First-principles data

SCAN run on monoclinic STO (#8), vanadium-on-titanium substitution, 25% V-doped, under +0.75% (11-20) epitaxial strain finished: net spin moment of the cell = 1 μB, largest spin moment on one atom = 0.919 μB
PBEsol run on hexagonal tungsten molybdenum sulfide (WMoS4) (#187), neutral molybdenum-site vacancy (V_Mo), 24-site supercell (remark: doubtful) finished: net spin moment of the cell = 0.000 μB, largest spin moment on one atom = 0.000 μB